Simulation summary

## (100) face of germanium in the 2×1 reconstruction, with each dimer passivated by one OH and one H and OH confined to one side of the row, etch step (*Ge)2(*GeH)Ge(OH) + HF(g) → (*Ge)2(*GeH)GeF + H2O(g) (HF replacing OH), Ge centre, initial d(Ge–O) = 1.80 Å, d(Ge–Ge) = 2.44, 2.45, 2.52 Å, breaking the bond initially 1.80 Å long, 1.28 nm² cell
RPBE//r2SCAN+rVV10 results
remark: not checked against measurements
reactant adsorption energy (negative if bound): -0.51 eV
ΔE$_{rxn}$ with reactants and products at infinite separation: -0.35 eV
energy of the adsorbed products relative to the separated reactants: -0.47 eV
energy required to desorb the volatile reaction product: 0.12 eV

## α-cristobalite SiO2(101) with 4.9 single silanols per nm², reaction O-Mg(EtCp)* + O3 → O-Mg(EtCpO3)* (oxidant's insertion; following O-H* + Mg(EtCp)2 → O-Mg(EtCp)* + EtCpH; the grafted Mg is bonded to one O and one OH of the surface), 1.63 nm² cell
RPBE//r2SCAN+rVV10 results
remark: not checked against measurements
adsorption energy before reaction (negative if bound): -0.06 eV
reaction energy from separated reactants to product: -0.34 eV
reaction energy at the most stable site found, from separated reactants to product: -0.38 eV

## H-covered Si(110) with one adatom bound to each topmost Si, etch step (*Si)Si(OH)3 + HF(g) → *SiH + SiF(OH)3(g) (HF breaking the last Si-Si back bond; once the site has reacted with 2 H2O), 1.25 nm² surface cell
HSE06-D3(BJ)//r2SCAN+rVV10 results
remark: not checked against measurements
reactant adsorption energy (negative if bound): -0.47 eV

## hydroxylated α-Al$_{2}$O$_{3}$(0001) surface with 15.3 nm⁻² of bridging OH, reaction O-H* + TiBr4 → O-TiBr3* + HBr (first ligand exchange), 1.37 nm² supercell
r2SCAN+rVV10 results
remark: not checked against measurements
reactant adsorption energy (negative if bound): -1.52 eV
reaction energy with reactants and products at infinite separation: -0.71 eV
energy of the separated products relative to the separated reactants for the best site identified: -1.34 eV
ΔE (separated reactants → adsorbed products, before desorption): -1.18 eV
energy change on desorption of the product molecule (adsorbed → gas): 0.47 eV

## β-Si$_{3}$N$_{4}$(0001) surface with 6.0 NH$_{2}$/nm² and 6.0 NH/nm², reaction N-SiH2(NH2)* + NH3 → N-SiH(NH2)2* + H2 (co-reactant's ligand exchange; following N-H* + SiH2(NEt2)2 → N-SiH2(NEt2)* + HNEt2 and then N-SiH2(NEt2)* + NH3 → N-SiH2(NH2)* + HNEt2; the grafted Si is bonded to one NH of the surface), 1.50 nm² supercell
RPBE//r2SCAN+rVV10 results
remark: not checked against measurements
reactant adsorption energy (negative if bound): -0.04 eV
reaction energy with reactants and products at infinite separation: -0.27 eV
energy of the separated products relative to the separated reactants for the best site identified: -0.27 eV
ΔE (separated reactants → adsorbed products, before desorption): -0.26 eV
energy change on desorption of the product molecule (adsorbed → gas): -0.01 eV